compound  system  method  remark  result
low-cristobalite SiO2(101) carrying 4.9 single silanol (≡Si–OH) sites per nm²  etch step (*CH2)(*O)2SiF + HF(g) + HF(g) → (*CH2)(*O)SiF2 + *OH + HF(g) (HF breaking the Si-O back bond, with a second HF as the proton's relay; CH2 in place of one of the site's O neighbours), in-plane cell area of 1.63 nm²  r2SCAN+rVV10  charges from the smooth valence density  Bader effective charge of the reacting O atom at the reaction's saddle point -1.56 e; Bader effective charge of the reacting Si atom at the reaction's saddle point 3.14 e
amorphous HfO2 with 6.7 OH per 100 Å² of surface  reaction O-H* + Hf(MeCp)2Me2 → O-Hf(MeCp)Me2* + MeCpH (Hf(MeCp)2Me2 = dimethylbis(methylcyclopentadienyl)hafnium) at a full inhibitor layer of aniline (bound by aniline + OH* → C6H6N* + H2O; 4.2 per nm²), less one molecule per cell,, supercell area of 1.19 nm²  r2SCAN+rVV10  a surface atom is drawn up, over an unknown barrier; an unconfirmed saddle; one patch of a glass that a learned potential made  atoms-in-molecules (AIM) charge of the reacting O atom at the transition state -1.27 e; atoms-in-molecules (AIM) charge of the reacting H atom at the transition state 0.40 e; atoms-in-molecules (AIM) charge of the reacting Hf atom at the transition state 2.29 e; atoms-in-molecules (AIM) charge of the reacting C atom at the transition state -0.19 e
amorphous Al2O3 with 7.2 OH per 100 Å² of surface  reaction Mo(MeCp)(CO)2(NO) → Mo(MeCp)(CO)(NO)* + CO (Mo(MeCp)(CO)2(NO) = dicarbonyl(methylcyclopentadienyl)(nitrosyl)molybdenum) at a full inhibitor layer of bis(dimethylamino)dimethylsilane (bound by SiMe2(NMe2)2 + H* → SiC4H12N* + C2H7N; 1.8 per nm²), supercell area of 1.11 nm²  r2SCAN+rVV10  an unconfirmed saddle; one patch of a glass that a learned potential made; the slab has a lower form  atoms-in-molecules (AIM) charge of the reacting O atom at the transition state -1.43 e; atoms-in-molecules (AIM) charge of the reacting Mo atom at the transition state 1.71 e; atoms-in-molecules (AIM) charge of the reacting C atom at the transition state 0.99 e
amorphous Ta2O5 with 4.7 OH per 100 Å² of surface  reaction Ru(tmm)(CO)3 → Ru(tmm)(CO)2* + CO (Ru(tmm)(CO)3 = tricarbonyl(trimethylenemethane)ruthenium) at a full inhibitor layer of bis(dimethylamino)dimethylsilane (bound by SiMe2(NMe2)2 + H* → SiC4H12N* + C2H7N; 3.1 per nm²), less one molecule per cell,, supercell area of 1.27 nm²  r2SCAN+rVV10  one patch of a glass that a learned potential made; other bonds change too; the slab has a lower form  atoms-in-molecules (AIM) charge of the reacting O atom at the transition state -1.20 e; atoms-in-molecules (AIM) charge of the reacting Ru atom at the transition state 0.85 e; atoms-in-molecules (AIM) charge of the reacting C atom at the transition state 1.16 e
hydroxylated monoclinic ZrO2(-111), with 4.5 bridging OH per nm²  reaction O-H* + hexyne → O-(hexyne·H)* (hexyne = 3-hexyne), 1.33 nm² cell  r2SCAN+rVV10  -  atoms-in-molecules (AIM) charge of the reacting O atom at the transition state -1.26 e; atoms-in-molecules (AIM) charge of the reacting C atom at the transition state -0.33 e
model native oxide of W: a-WO3, 4.1 OH nm⁻²  reaction Ru(dmbd)(CO)3 → C9H9O3Ru* + H* (by C-H scission; Ru(dmbd)(CO)3 = tricarbonyl(2,3-dimethylbutadiene)ruthenium), supercell area of 1.46 nm²  r2SCAN+rVV10  one patch of a glass that a learned potential made  atoms-in-molecules (AIM) charge of the reacting O atom at the transition state -1.18 e; atoms-in-molecules (AIM) charge of the reacting W atom at the transition state 2.85 e; atoms-in-molecules (AIM) charge of the reacting C atom at the transition state -0.64 e; atoms-in-molecules (AIM) charge of the reacting H atom at the transition state 0.42 e
O-covered TiN(111) (1 ML O in the sites the next N layer would occupy), 1/3 of the O carrying H  reaction OH* + aniline → NHPh* + H2O, supercell area of 0.93 nm²  r2SCAN+rVV10  -  atoms-in-molecules (AIM) charge of the reacting O atom at the transition state -1.22 e; atoms-in-molecules (AIM) charge of the reacting N atom at the transition state -1.27 e; atoms-in-molecules (AIM) charge of the reacting H atom at the transition state 0.61 e
fluorinated β-Ga2O3(010), with 2.9 terminal F and 8.7 bridging F per nm²  etch step *GaF3 + HF(g) → *GaF3-F + H (on 1 O) (HF splitting its H-F bond), in-plane cell area of 1.37 nm²  r2SCAN+rVV10  the surface is metastable, as it has a lower form; charges from the smooth valence density  Bader effective charge of the reacting O atom at the reaction's saddle point -1.30 e; Bader effective charge of the reacting Ga atom at the reaction's saddle point 2.10 e; Bader effective charge of the reacting F atom at the reaction's saddle point -0.70 e; Bader effective charge of the reacting H atom at the reaction's saddle point 0.68 e